Computed values

With hybrid DFT (HSE06), we obtain for the point defect Mo_{Si} in 4H-silicon carbide (#186) (4H polytype, charge -1, spin 3/2, on the quasi-cubic site of Si, about Cs symmetry, nucleus: Si with 4 C at 1.85 to 1.91 Å, 3.16 Å from the atom with the most spin, mean of 2 alike) (remark: the isotropic part lacks core polarization) a ²⁹Si a_iso of -15.2 MHz and a b(²⁹Si) (A∥ = a + 2b) of -0.76 MHz.

Calculations on the Clᵢ–Se_{Si} center in diamond cubic silicon (charge 0, spin 1/2, about Cs symmetry, nucleus: Si with 1 Cl at 2.06 Å and 3 Si at 2.32 to 2.33 Å, 4.76 Å from the atom with the most spin) with DD-PBE0 on HSE06 geometries (remark: probably depends on the cell's size; sensitive to the k-mesh; the isotropic part lacks core polarization) yield a ²⁹Si a_iso of -17.3 MHz and a b(²⁹Si) (A∥ = a + 2b) of -1.07 MHz.

With hybrid DFT (HSE06), we obtain for Mg on Si's site next to Ti on Si's site in β-Si3N4 (P63/m) (charge -1, spin 1/2, about C1 symmetry, nucleus: Si with 4 N at 1.72 to 1.74 Å, 1.74 Å from the atom with the most spin, the lower in isotropic coupling's size of 2 such) (remark: the isotropic part lacks core polarization) a ²⁹Si a_iso of 28.1 MHz and a b(²⁹Si) (A∥ = a + 2b) of 0.41 MHz.

With hybrid DFT (HSE06), we obtain for Ga on Si's site next to Ge on Si's site in alpha-quartz SiO2 (P3221) (charge +1, spin 1, about C1 symmetry, nucleus: Si with 4 O at 1.58 to 1.70 Å, 3.57 Å from the atom with the most spin) (remark: the isotropic part lacks core polarization) a ²⁹Si a_iso of 15.4 MHz and a b(²⁹Si) (A∥ = a + 2b) of 0.41 MHz.